Calculated properties

| compound | case | functional | remark | gain in potential energy (at 0.6 fs) [eV] | gain in potential energy (at 3.6 fs) [eV] | gain in potential energy (at 6.6 fs) [eV] | gain in potential energy (at 9.7 fs) [eV] | gain in potential energy (at 13.1 fs) [eV] | gain in potential energy (at 16.5 fs) [eV] |
|---|---|---|---|---|---|---|---|---|---|
| fluorinated (-111)-oriented surface of monoclinic-phase HfO2 with fluorine at 18.3 atoms per square nanometre | one impact of a neutral 50 eV Ne atom, incident along the normal, on a line that passes 1.14 Å from F 1.0 Å above the top and 1.30 Å from Hf 0.5 Å below the top, slab at 0 K, depths below the host's highest atom, negative above it | r2SCAN molecular dynamics | one trajectory, not a mean | 0.00 | 0.16 | 2.01 | 8.19 | 5.74 | 9.06 |